Computed values

With PBEsol on HSE06 geometries, we obtain for interstitial Ta in diamond cubic Si (Fd-3m) (charge 0, spin 1/2, about C3v symmetry, nucleus: Si with 4 Si at 2.32 to 2.40 Å and 1 Ta at 2.52 Å, 2.52 Å from the atom with the most spin) (remark: sensitive to the k-mesh; the isotropic part lacks core polarization) a Fermi-contact hyperfine coupling a for silicon-29 of -4.11 MHz and a ²⁹Si dipolar hyperfine coupling T (A∥ = a_iso + 2T) of -0.95 MHz. Calculations on a nitrogen–silicon divacancy (VN–VSi) in β-silicon nitride (charge 0, spin 1/2, on the N site with 3 Si at a mean 1.73 Å, about Cs symmetry, nucleus: Si with 4 N at 1.70 to 1.77 Å, 3.41 Å from the atom with the most spin, mean of 2 alike) with DD-PBE0 on HSE06 geometries (remark: the isotropic part lacks core polarization) yield a Fermi-contact hyperfine coupling a for silicon-29 of 2.35 MHz and a ²⁹Si dipolar hyperfine coupling T (A∥ = a_iso + 2T) of -0.38 MHz. Calculations on Ti on Si's site next to a vacancy of C in 4H-SiC (P63mc) (4H polytype, charge +1, spin 1/2, on the hexagonal site of C and the quasi-cubic site of Si, about Cs symmetry, nucleus: Si with 3 C at 1.86 to 1.87 Å, 2.82 Å from the atom with the most spin) with DD-PBE0 on HSE06 geometries (remark: the isotropic part lacks core polarization) yield a Fermi-contact hyperfine coupling a for silicon-29 of -78.3 MHz and a ²⁹Si dipolar hyperfine coupling T (A∥ = a_iso + 2T) of -21.5 MHz. With DD-PBE0 on HSE06 geometries, we obtain for C on O's site next to N on O's site in α-quartz SiO2 (P3221) (charge 0, spin 1/2, about C1 symmetry, nucleus: Si with 4 O at 1.61 Å, 4.4 Å from the atom with the most spin) (remark: the isotropic part lacks core polarization) a Fermi-contact hyperfine coupling a for silicon-29 of -6.66 MHz and a ²⁹Si dipolar hyperfine coupling T (A∥ = a_iso + 2T) of -0.60 MHz.